r2SCAN+U predicts that Sr2CoIrO6 (P-1) (remark: has imaginary modes) has a largest imaginary phonon frequency of -17 cm-1 and a highest lattice vibrational frequency of 739 cm-1. r²SCAN predicts that orthorhombic CsBaVO4 (Pnma, orthorhombic) (remark: has imaginary modes) has a largest imaginary phonon frequency of -39 cm-1, a highest lattice vibrational frequency of 895 cm-1 and a frequency of the highest longitudinal optical (LO) mode at the Γ point of 895 cm-1. r²SCAN gives tetragonal YBiO4 (I4_1/a, tetragonal) (remark: has imaginary modes) a largest imaginary phonon frequency of -25 cm-1, a highest lattice vibrational frequency of 660 cm-1 and a frequency of the highest longitudinal optical (LO) mode at the Γ point of 651 cm-1. r²SCAN gives AgAuGa2S4 (I-4) (remark: has imaginary modes) a largest imaginary phonon frequency of -26 cm-1, a highest lattice vibrational frequency of 387 cm-1 and a frequency of the highest longitudinal optical (LO) mode at the Γ point of 387 cm-1. r²SCAN predicts that hexagonal CaAl12O19 (P6_3/mmc, hexagonal) (remark: has imaginary modes) has a largest imaginary phonon frequency of -98 cm-1, a highest lattice vibrational frequency of 929 cm-1 and a frequency of the highest longitudinal optical (LO) mode at the Γ point of 926 cm-1. r²SCAN predicts that trigonal Ba9Sn3N2 (P-3m1, trigonal) (remark: has imaginary modes) has a largest imaginary phonon frequency of -21 cm-1. r²SCAN gives BiCu2AlS4 (I-42m) (remark: has imaginary modes) a largest imaginary phonon frequency of -52 cm-1, a highest lattice vibrational frequency of 471 cm-1 and a frequency of the highest longitudinal optical (LO) mode at the Γ point of 439 cm-1. r2SCAN+rVV10 predicts that monoclinic BaLaAlSe4 (P2_1/m, monoclinic) (remark: has imaginary modes) has a largest imaginary phonon frequency of -41 cm-1, a highest lattice vibrational frequency of 416 cm-1 and a frequency of the highest longitudinal optical (LO) mode at the Γ point of 416 cm-1. r²SCAN gives tetragonal Ba3Lu2O6 (I4/mmm, tetragonal) (remark: has imaginary modes) a largest imaginary phonon frequency of -32 cm-1, a highest lattice vibrational frequency of 670 cm-1 and a frequency of the highest longitudinal optical (LO) mode at the Γ point of 648 cm-1. r²SCAN gives rhombohedral Bi2(SO4)3 (R-3c, rhombohedral) (remark: has imaginary modes) a largest imaginary phonon frequency of -46 cm-1, a highest lattice vibrational frequency of 1247 cm-1 and a frequency of the highest longitudinal optical (LO) mode at the Γ point of 1247 cm-1. r2SCAN+U+rVV10 gives rhombohedral Ni2Ge(BO3)2 (R-3, rhombohedral) (remark: has imaginary modes) a largest imaginary phonon frequency of -112 cm-1, a highest lattice vibrational frequency of 1313 cm-1 and a frequency of the highest longitudinal optical (LO) mode at the Γ point of 1313 cm-1. r2SCAN+rVV10 predicts that K2ZnCl4 (Pnma) (remark: has imaginary modes) has a largest imaginary phonon frequency of -35 cm-1, a highest lattice vibrational frequency of 342 cm-1 and a frequency of the highest longitudinal optical (LO) mode at the Γ point of 342 cm-1.